Computed values

harmonic transition-state theory on RPBE//rev-vdW-DF2 predicts that the dissociation of SiCl$_3$N(CH$_3$)$_2$* into SiCl$_2$N(CH$_3$)$_2$* and Cl* on the Si-terminated HfSi(210) surface (lattice parameters b < c < a) (remark: the reactant is unbound in this method, so this means little) has a log10 of the forward rate constant in s⁻¹ at 200 °C of 9.7, a log10 of the forward rate constant in s⁻¹ at 300 °C of 10.1 and a log10 of the forward rate constant in s⁻¹ at 400 °C of 10.4. r2SCAN ΔSCF on HSE06 geometries gives a Si atom (bonded to 4 C at 1.85 to 1.96 Å; 3.0 Å from the defect's centre; 5.3 Å into the 4H-SiC from the other interface) at interstitial H (charge +1; 7.3 Å into the 4H-SiC from the interface) in a stack of nitrided SiO$_2$ on the (11$\bar{2}$0) face of 4H-SiC (remark: atoms' shifts narrowly missed their lab check; one small model of the interface; the frozen core made Si's shifts 12% too large in test molecules) a defect-induced shift in the Si 2p binding energy of the same atom of 1.04 eV. r2SCAN+rVV10 gives tantalum at the zinc position (TaZn) in MgZnSe$_2$ (P$\bar{4}$m2) (alloy with an ordered atomic arrangement) (remark: the spin is unsure) a no. of unpaired e⁻ (charge +3) of 0.0, a no. of unpaired e⁻ (charge +2) of 1, a no. of unpaired e⁻ (charge +1) of 2, a no. of unpaired e⁻ (charge 0) of 3, a no. of unpaired e⁻ (charge -1) of 2 and a μ_Ta in the PAW sphere at defect charge state q = +2 of 0.66 μ_B. hybrid DFT (HSE06) predicts that tungsten in an interstitial position (W$_\text{i}$) in cristobalite-like germanium diselenide (I$\bar{4}$2d) (remark: a lower state may be missing; this method missed its lab check on levels) has a ZPL (e⁻ capture at q = +2) of 1.28 eV, a d$_{FC}$ (electron capture, initial charge state +2) of 0.21 eV, an average vibrational quantum for electron capture by a centre of charge +2 of 19 meV, a lower-bound Huang-Rhys factor for capture of an electron by the defect with charge +2 of 10.9, a classical ΔE$_b$ for nonradiative electron capture at charge +2 of 1.40 eV and a peak emission energy E$_{em}$ for electron capture at charge +2 (if radiative) of 1.08 eV. rev-vdW-DF2 predicts that SiH2I adsorbed on Ni-terminated δ-Ni2Si(100) (axes b < a < c) precovered with 5.7 Cl per nm² (1.05 nm² cell) has a minimum adsorbate–surface Si–Ni distance of 2.29 angstrom, a minimum adsorbate–surface I–Ni distance of 2.52 angstrom, an intra-adsorbate Si–H bond length of 1.49 angstrom and an intra-adsorbate Si–I bond length of 2.64 angstrom. r2SCAN on r2SCAN+rVV10 geometries gives one Kr atom in amorphous SnO2 (at one cell's lowest site, centred 2.28 Å from the nearest atom of the undisturbed glass, closest contact Kr to O 2.65 Å) (remark: not checked against measurements; a learned potential made the glass) a gas insertion energy E$_{ins}$ (w.r.t. the free gas, negative for binding) of 1.98 eV. ωB97M-V//ωB97X-D3(BJ) gives the gas-phase reaction Ru(cyclo[CHCHCHCHN])(EtCp) + SiH(OSiH3)3 → RuH(cyclo[CHCHCHCHN]) + Si(OSiH3)3(cyclo[C(CH2CH3)CHCHCHCH]) (second reactant: a molecular model of a hydride; surface modeled: silica) (remark: not checked against measurements) a singlet TS enthalpy at 298 K with respect to the isolated reactants (step 2 of 2) of 212.5 kJ mol⁻¹. harmonic transition-state theory on RPBE//rev-vdW-DF2 predicts that the reaction SiH3Cl* → SiH3* + Cl* on Si-terminated C54-TiSi2(111) precovered with 5.9 I per nm² (1.36 nm² cell) (remark: the layer has a lower arrangement that the search missed; the surface itself rearranges; the path may rise further; only an estimate, as no saddle converged; the reactant is unbound in this method, so this means little) has a log10 of the forward rate constant in s⁻¹ at 200 °C of -0.6, a log10 of the forward rate constant in s⁻¹ at 300 °C of 1.3 and a log10 of the forward rate constant in s⁻¹ at 400 °C of 2.7. DFT (r2SCAN) predicts that fluorine in an interstitial position (F$_\text{i}$) in hafnium diboride (P6/mmm) (at 1 bar F$_2$, assuming no compound formation) (remark: not checked against measurements) has a log₁₀ c$_{eq}$ (dissolved F atoms per host atom, T = 100 °C) of -47.2, a log₁₀ c$_{eq}$ (dissolved F atoms per host atom, T = 400 °C) of -28.3 and a log₁₀ c$_{eq}$ (dissolved F atoms per host atom, T = 800 °C) of -19.6. DLPNO-CCSD(T)/CBS//B3LYP-D4 plus ωB97M-V/SMD solvation predicts that the aqueous cleavage of the Si-H bond of Si(SiH3)(OH)2-H (a cluster model of silicon) by NH2O⁻ (3 further explicit waters, etchant at 1 mol/L, associative path) (remark: this method missed its lab check) has a ΔG(separated reactants → product complex) at 25 °C of -100.7 kJ mol⁻¹. HSE06 at r2SCAN's lattice predicts that C on As's site next to C on As's site in CuAu-I ordered InGaAs2 (P-4m2) (In and Ga in alternate (001) planes (the real alloy is mostly random), charge +2, C1 symmetry, local vibrational mode: the 3rd highest of 4 found about its light atoms) has a harmonic frequency calculated in the 64-atom host supercell with one k-point of 308 1/cm. HSE06 on r2SCAN geometries gives a Zn atom (bonded to 4 O; 2.44 Å from the defect) at interstitial H (charge -1; as a hydroxyl; nearest metals Ga at 2.3 Å, Zn at 2.4 Å, Zn at 2.6 Å, Zn at 2.7 Å and Zn at 3.0 Å) in amorphous gallium zinc oxide with an atomic Ga:Zn ratio of 1:2 (remark: such values missed their lab check; a learned potential made the glass; metals trap two of the electrons, and in HSE06 such forms are almost never as stable as charge +1; includes a lasting rearrangement of the glass) a nuclear quadrupole coupling constant C_Q of ⁶⁷Zn of -24.9 MHz. rev-vdW-DF2 predicts that the surface reaction SiH$_3$SiH$_2$(a) → SiH$_3$(a) + SiH$_2$(a) on Si-terminated Mo$_3$Si(110) with Cl preadsorbed at 4.4 atoms nm⁻² (slab cell with a surface area of 1.35 nm²) (remark: this method missed its lab check on clean surfaces' barriers; the layer rearranges into a higher form than its reference, and a lower one may exist; an adsorbate has partly split; an adsorbed state may be short-lived) has an E$_a$ from the adsorbed reactant of 0.33 eV. r2SCAN on r2SCAN+rVV10 geometries gives a C atom (in C2H6GaO; bonded to 2 H, C and Ga) of the adsorbed product of the step O-GaEt2* + H2O → O-GaEt(OH)* + C2H6 (earlier: GaEt3 binds at O-H and loses Et as C2H6) on hydroxylated β-Ga2O3(010), with 5.8 terminal OH and 5.8 bridging OH per nm² (coverage 0.73 per nm²) (remark: the product may have lower forms) a Bader charge on C in the ground state of -0.34 e, a Bader charge on C in the core-hole state, including the charge of the hole of -1.15 e and a Bader electrons gained by the adsorbate upon core-hole creation (overestimates the charge transfer) of 0.19. DFT (r2SCAN) gives magnesium at the tantalum position (MgTa) in tantalum hemicarbide (P$\bar{3}$m1) (remark: not checked against measurements) a Mg impurity formation energy, referenced to bulk Mg and bulk Ta of 2.27 eV. DFT-PBEsol gives a single Cu adatom at a close-packed step of Pt(100) an energy change on moving from the terrace to the foot of the step of -0.133 eV. ωB97M-V//ωB97X-D3(BJ) predicts that the reactant complex of the gas-phase abstraction Rh(EtCp)(CO)2 + F → Rh(cyclo[C(CH2CH2)CHCHCHCH])(CO)2 + HF (doublet) (remark: not checked against measurements) has a ΔH(298 K) relative to separated reactants of -199.3 kJ mol⁻¹. DD-r2SCAN gives the complex formed by a substitutional bismuth impurity and a substitutional carbon impurity (BiSi–CSi) in silicon (total magnetic moment 1 μB for q = 0 and 0 μB for q = -1) (remark: such values missed their lab check) a vertical optical ionization energy, electron to the conduction band, initial charge state -1 of 0.30 eV, a vertical emission energy for radiative hole capture at charge state -1 of 0.85 eV and a Franck-Condon photoionization energy for hole release from charge 0 of 1.11 eV. hybrid DFT (HSE06) predicts that Si on C's site next to Si on C's site in 4H-SiC (P63mc) (4H polytype, charge +1, spin 1/2, on the hexagonal site of C and the hexagonal site of C, about Cs symmetry, nucleus: Si with 3 C at 1.86 to 1.87 Å and 1 Si at 2.22 Å, 2.22 Å from the atom with the most spin, mean of 2 alike) has a local spin population from Voronoi analysis of 0.098 electrons, a spin-up minus spin-down s occupation in the atom's PAW sphere of 0.006 electrons, an atomic p spin population ρ$_p$ (PAW sphere) of 0.044 electrons and a d contribution to the site's PAW-sphere spin magnetisation of 0.011 electrons. PBEsol on r2SCAN geometries gives zinc in an interstitial position (Zn$_\text{i}$) in rhodium silicide (Pnma) (remark: not checked against measurements) a heat of solution of Zn from bulk zinc of 2.63 eV. r2SCAN+rVV10 on rescaled r2SCAN geometries gives Ar trapped at a vacancy of Al in PtAl2 (Fm-3m) (Ar next to 4 Pt and 6 Al, including the vacancy's formation, Ar taken from Ar gas, removed Al referred to the pure element) (remark: not checked against measurements) an energy of solution ΔE$_{sol}$ (ZPE not included) of 5.90 eV and a heat of solution with the ZPE correction calculated in r2SCAN of 5.93 eV. DFT (r2SCAN) gives a Ge vacancy with added 2 H near the interface of pseudomorphic Si0.5Ge0.5 on Si(001) (3.5 angstroms inside the Si$_{0.5}$Ge$_{0.5}$ from interface 1) (remark: one site in one model; this method missed its lab check) a Si-H bond length, charge state 0 of 1.474 angstrom, a harmonic Si-H stretching-mode wavenumber (q = 0) of 2254 1/cm, a Si-H stretching-mode wavenumber including anharmonicity, charge state 0 of 2175 1/cm, a harmonic ω(Si-D) at charge state 0 of 1621 1/cm and an anharmonic fundamental Si–²H stretch wavenumber, charge state 0 of 1581 1/cm. r2SCAN+rVV10//rev-vdW-DF2 gives the reaction Ti(N(CH3)2)2Cl2* → Ti(CH3NCH2)(N(CH3)2)Cl2* + H* on Al-terminated γ-TiAl(110) precovered with 6.6 H per nm² (slab cell with a surface area of 1.37 nm²) (remark: the same calculation in rev-vdW-DF2 missed its lab check on clean surfaces' barriers; the layer has a lower arrangement that the search missed; the energy of spin polarization is rev-vdW-DF2's; counts from the reactant's rearranged layer; the top may be too high, as its layer is in a higher form than the reactant's; the slab's lower magnetic state isn't used) an E$_a$,app (from the gas-phase reactant) of -0.97 eV and a transition-state destabilisation relative to the clean surface, both energies referenced to the gas (positive = less stable) of 0.13 eV. binary-encounter-Bethe (BEB) theory on G0W0 levels//ωB97X-D3(BJ) predicts that gaseous SbS (name: antimony monosulfide) (remark: not checked against measurements) has a total electron-impact ionization cross section at 8 eV of 0.0756 Å², a total electron-impact ionization cross section at 10 eV of 0.496 Å², a total electron-impact ionization cross section at 12 eV of 1.62 Å², a total electron-impact ionization cross section at 15 eV of 3.45 Å², a total electron-impact ionization cross section at 20 eV of 5.79 Å² and a total electron-impact ionization cross section at 30 eV of 8.34 Å².